Within DFT-PBEsol, DyScHfRu$_{3}$ (P4mm, no. 99) is found to have a cell volume per atom of 17 Å³ per atom. Within r2SCAN+rVV10, LiBiTe2 (R-3m) is found to have a calculated density of 6.68 g cm⁻³, an E$_{compound}$ − E$_{competing}$ phases of 6 meV/atom and a cohesive energy (E$_{coh}$) of 2.90 eV atom⁻¹.